r2SCAN gives the lanthanum nickel germanide LaNiGe₃ (space group Cmmm, #65) a La 5d partial density of states at the Fermi level per eV per La atom of 0.42, a La 4f partial density of states at the Fermi level per eV per La atom of 0.061, a Ni 3d partial density of states at the Fermi level per eV per Ni atom of 0.36, a Ge 4s partial density of states at the Fermi level per eV per Ge atom of 0.020 and a Ge 4p partial density of states at the Fermi level per eV per Ge atom of 0.17. r2SCAN+U predicts that FeO₆TeZn₂ (space group P1, #1) has an electron effective mass along a direction 26° from [011] of 0.29 m_e, an electron effective mass along a direction 12° from [11−1] of 0.30 m_e and an electron effective mass along a direction 21° from [101] of 0.31 m_e. r2SCAN+rVV10 gives the cadmium beryllium telluride CdBeTe₂ (space group Pmn2₁, #31) an atomic volume of 27.9 Å^3/atom. HSE06 gives the rubidium lithium chromium chloride RbLiCrCl₆ (space group C2, #5) a largest sphere-integrated Cr moment magnitude of 2.07 Bohr magnetons. r2SCAN+U+rVV10 gives the calcium manganese iodide Ca₂MnI₆ (space group R-3, #148) a m*_DOS (electrons) of 5.1 m_e, a NC (300 K) of 2.9e+20 cm⁻³, a ΔE to next CB (same spin) of 0.00 eV, a hole effective mass mh* of 13 m_e, a hole density-of-states effective mass of 17 m_e and an effective density of states at the valence band edge at 300 K of 1.8e+21 cm⁻³. r2SCAN+rVV10 predicts that the lanthanum yttrium scandium selenide La₃YSc₃Se₈ (space group R-3m, #166) has a volume-normalised absorption cross-section of a small spherical particle in water over 400–700 nm of 11 μm²/μm³ and a volume-normalised absorption cross-section of a small spherical particle in water over 700–1350 nm of 29 μm²/μm³. r2SCAN gives Mg4Zn (space group I4/m) a shear modulus G of 11.9 GPa, a Young modulus of 32.7 GPa, a Poisson ratio (ν) of 0.37, a density of 2.63 g/cm³, a bulk modulus of 42.9 GPa and a universal anisotropy index (5G_V/GR + KV/KR − 6) of 42. r2SCAN+rVV10 shifted to the HSE06 gap gives the cesium lanthanum plutonium sulfide Cs₃La₂PuS₆ (space group C2/m, #12) a calculated excess of the optical onset over the energy gap of 0.54 eV, a threshold energy for direct absorption of 10 per micrometer of 4.39 eV, an α_dir(589 nm) of 0.00 per μm and a η_max of an ideal 0.5 μm thick solar cell (direct transitions only) of 4.7 %.